compound & symmetry & theory & mean distance from Hf to its 2 nearest neighbours [Å] \\
\hline
orthorhombic HfZr$_5$FeAs$_2$ & Amm2 & DFT-r2SCAN & 2.875 \\